HSE06 hybrid DFT run on monoclinic hafnium oxide, vanadium incorporated on the Hf sublattice, charge -2, spin 3/2, about C1 symmetry, nucleus: O with 3 Hf at 2.09 to 2.21 Å and 1 V at 2.28 Å, 2.28 Å from the atom with the most spin finished: isotropic ¹⁷O hyperfine coupling a = -1.77 MHz, axial ¹⁷O hyperfine coupling b (A∥ = a + 2b) = 0.58 MHz, quadrupole coupling eQVzz/h of ¹⁷O = 0.43 MHz, field-gradient asymmetry η = 0.42, net spin on the atom (in its Voronoi cell) = 0.031 electrons, net p spin on the atom (in its PAW sphere) = 0.004 electrons